DFT results

crystal, space group, system, theory, remark, result
KBa7Fe2Ti3Nb3O24, P3m1, -, r²SCAN+U, the magnetic order is undecided, magnetic moment 0.00 μB/atom
CdIn₂GeN₄, I4̄2m, "temperature: 300, grain: 20, mass of: Ge, mass: 114.8", "Boltzmann equation in r²SCAN+rVV10, with Ge's mass set to 114.8", -, "Tr(κph)/3 at T = 300 K from the phonon Boltzmann equation at the r2SCAN level, with one atomic species assigned a different mass 39.62 W/mK; maximum directional κL at 300 K from the r2SCAN phonon Boltzmann transport equation with one element's mass modified 40.36 W/mK; smallest principal component of the lattice thermal conductivity tensor at 300 K from the Boltzmann transport equation with r²SCAN and a modified mass for one element 38.14 W/mK; ratio of κph along the most conductive direction to that along the least conductive at 300 K with one element assigned a different mass (Boltzmann transport, r²SCAN meta-GGA) 1.06; r2SCAN BTE isotope-pure κph at T = 300 K, averaged over directions, with one element assigned a different mass 41.83 W/mK; mean relative phonon linewidth at 300 K (BTE, r2SCAN, one element's mass changed) 0.40 %"
ScGa₇P₈, F4̄3m, -, r²SCANh, -, ε∞ 9.02; frequency of the lowest Γ-point optical mode 72 cm⁻¹; highest zone-centre phonon wavenumber with the longitudinal-optical (LO) correction 416 cm⁻¹
Ta₂OsAl₃, P6₃/mmc, gap: HSE06, "PBEsol, with independent particles", -, thickness needed to block 193 nm light to OD 3 54 nm; refractive index n of the film at 193 nm 2.17; film extinction coefficient at 193 nm 1.93